DFT results

[r²SCAN+SOC] PdPt₂Ta [Pmmn], point defect W_Ta, 1 in 8: DOS within ~0.4 eV of EF = 0.452 states/eV per atom
[r²SCAN] PdCoGe [P-62m] (remark: not the ground state): DOS within ~0.4 eV of EF = 0.494 states/eV per atom, spin polarization P close to the Fermi level = -52.06 %, maximum atom-resolved spin moment = 1.555 μB
[PBEsol] Ni₃PtSi₅ [P3m1], point defect In_Si (site 5 of 5), 1 in 20: DOS within ~0.4 eV of EF = 0.304 states/eV per atom
[SCAN] Ni2Ge [P63/mmc], Al substituting for Ni (14-fold site), 8.33% Al: DOS within ~0.4 eV of EF = 0.451 states/eV per atom
[LDA] AlV₂C MAX phase [P6₃/mmc]: DOS within ~0.4 eV of EF = 0.542 states/eV per atom
[PBEsol] Al₃Ti₄ [Cmmm], point defect Zn_Al, 1 in 12: DOS within ~0.4 eV of EF = 0.714 states/eV per atom
[r²SCAN] ordered Ta₀.₆Nb₀.₄ [I4/mmm], point defect v_Nb⁰, 25-atom cell: DOS within ~0.4 eV of EF = 1.308 states/eV per atom
[r²SCAN] TaCuAl2 [P4/mmm], neutral Al vacancy, 32-atom cell: DOS within ~0.4 eV of EF = 0.314 states/eV per atom
[r²SCAN] fluorite-type PtAl2 [Fm-3m]: DOS within ~0.4 eV of EF = 0.375 states/eV per atom
[r²SCAN] L12 CrCo3 [Pm-3m]: DOS within ~0.4 eV of EF = 1.276 states/eV per atom
[BEEF-vdW] Ag₃Au₁₂Cr [P4/mmm]: DOS within ~0.4 eV of EF = 0.340 states/eV per atom, spin polarization P close to the Fermi level = 4.83 %, maximum atom-resolved spin moment = 3.719 μB
[PBEsol] L12 Ni3Sn [Pm-3m], Zr substituting for Sn, 1 in 8: DOS within ~0.4 eV of EF = 0.787 states/eV per atom
[OFR2] Ba3ScFe2O9 [P-3m1], neutral O vacancy (next to 1 Fe), 30-atom cell: DOS within ~0.4 eV of EF = 0.152 states/eV per atom, spin polarization P close to the Fermi level = -13.28 %, net spin magnetisation per cell = 15.99 μB, maximum atom-resolved spin moment = 3.532 μB
[HSEsol] TiTaNb6 [Amm2], Zr substituting for Nb (site 2 of 4), 1 in 24: DOS within ~0.4 eV of EF = 1.077 states/eV per atom
[HSE06] Al₃PdCa₂ [R3̄m], point defect v_Al⁰, 24-atom cell: DOS within ~0.4 eV of EF = 0.393 states/eV per atom
[OFR2] Nb6MnRh [Pm-3]: DOS within ~0.4 eV of EF = 0.913 states/eV per atom